DFT results

r2SCAN ΔSCF on HSE06 geometries predicts that an added S atom (bonded to 1 Ga at 2.28 Å and 1 In at 2.46 Å with an angle of 110°; 1.0 Å into the In0.5Ga0.5As from the interface) at an As dangling bond (backed by one As, one Ga and one In) with S in place of the As (charge -2; 1.0 Å into the In0.5Ga0.5As from the interface) in a stack of overlayer of Al2O3 on (001)-oriented In0.5Ga0.5As terminated by arsenic atoms (remark: atoms' shifts narrowly missed their lab check; one small model of the interface; the alloy is an ordered stand-in; includes a wider rearrangement of the stack) has a sulfur 2p3/2 core-electron binding energy (ref. In0.5Ga0.5As VBM, single-line experimental calibration) of 160.22 eV.
HSE06 ΔSCF on r2SCAN+rVV10 geometries gives an S atom (bonded to O and Si of the surface) of reacted atomic S (turned into HOS (with OH from the slab, on Si)) on α-quartz SiO2(0001) surface at a geminal hydroxyl coverage of 9.7 nm⁻² (θ = 0.70 nm⁻²) (remark: its lab check passed, but had no case like this; other products may be lower) a BE(S 2p3/2) relative to E_vac of the surface prior to adsorption (single-line experimental calibration) of 169.64 eV.
PBEsol ΔSCF on r2SCAN+rVV10 geometries predicts that an S atom (bonded to 2 H, and to Zr of the surface; donating an H bond to O) of intact adsorbed H2S on hydroxyl-covered monoclinic ZrO2(-111) with a bridging OH density of 4.5 × 10¹⁴ cm⁻² (θ = 0.75 nm⁻²) (remark: its lab check passed, but had no case like this; at best metastable, as a reacted form is lower) has a BE(S 2p3/2) relative to E_vac of the surface prior to adsorption (single-line experimental calibration) of 168.61 eV.
PBEsol ΔSCF on r2SCAN+rVV10 geometries predicts that an S atom (in SH; bonded to H, and to 3 W of the surface) of the adsorbed product of the step H2S → SH* + H* (H2S dissociates at a bond to H) on O(2×1)/W(110) with threefold-hollow adsorption at θ_O = 0.5 (θ = 0.88 nm⁻²) (remark: its lab check passed, but had no case like this; the product may have lower forms) has a S 2p3/2 core-level binding energy relative to E_F (calibrated against one experimental peak) of 162.43 eV.
r2SCAN ΔSCF on r2SCAN+rVV10 geometries predicts that an S atom (in F4S, which has no bond to the surface; bonded to 4 F) of reacted SF6 (split into F4S (with no bond to the surface) and 2 × F (on Si)) on Si(100)-(2×1), with one NH2 and one H on each dimer, and every NH2 on the same side of the row (coverage 0.85 per nm²) (remark: its lab check passed, but had no case like this; other products may be lower; less sure, as electrons probably drifted into a level that the hole pulls down; a charge-transfer final state, so the main line may lie higher) has a BE(S 2p3/2) relative to E_vac of the surface prior to adsorption (single-line experimental calibration) of 174.31 eV.
PBEsol ΔSCF on HSE06 geometries gives an added S atom (bonded to 3 Ga at 2.27 to 2.28 Å; 0.5 Å into the Al0.25Ga0.75N from the interface at the N face (000-1) of Al0.25Ga0.75N) at an N dangling bond (backed by three Ga) with S in place of the N (charge 0; 0.5 Å into the Al0.25Ga0.75N from the interface at the N face (000-1) of Al0.25Ga0.75N) in a stack of Al2O3/Al0.25Ga0.75N(0001) (remark: atoms' shifts narrowly missed their lab check; one small model of the interface; the glass has partly ordered) a sulfur 2p3/2 core-electron binding energy (ref. Al0.25Ga0.75N VBM, single-line experimental calibration) of 160.88 eV.
PBEsol ΔSCF on r2SCAN+rVV10 geometries predicts that an S atom (bonded to 2 C, and to 2 Cu of the surface) of intact adsorbed Et2S on adsorbate-free Cu (111) facet (θ = 1.14 nm⁻²) (remark: its lab check passed, but had no case like this) has a S 2p3/2 core-level binding energy relative to E_F (calibrated against one experimental peak) of 163.68 eV.
r2SCAN ΔSCF on r2SCAN+rVV10 geometries gives a surface S atom (bonded to H and Zn, and to Zn of the adsorbate; 0.1 Å below the adsorbate-free surface's top heavy atom; one of 2 alike) beside the adsorbed product of the step S-H* + ZnEt2 → S-ZnEt* + C2H6 on zinc-blende ZnS(110) with one H2S per outermost Zn, two thirds intact and one third as SH + H (θ = 0.82 nm⁻²) (remark: its lab check passed, but had no case like this; the surface is metastable, as it has a lower form; the product may have lower forms) a BE(S 2p3/2) relative to E_vac of the surface prior to adsorption (single-line experimental calibration) of 167.02 eV, a S 2p3/2 relative binding energy (substrate line set to zero) of 0.65 eV, an initial-state term of ΔE_B(S 2p3/2) relative to the substrate line of -0.14 eV and a S 2p3/2 core-level shift from the substrate line (final-state part only) of 0.79 eV.
HSE06 ΔSCF on r2SCAN+rVV10 geometries predicts that an S atom (bonded to H and C, and to Ti of the surface; donating an H bond to O) of intact adsorbed EtSH on chlorinated rutile TiO2(110), with 2.6 terminal Cl and 2.6 bridging Cl per nm² (θ = 0.87 nm⁻²) (remark: its lab check passed, but had no case like this) has a BE(S 2p3/2) relative to E_vac of the surface prior to adsorption (single-line experimental calibration) of 169.48 eV.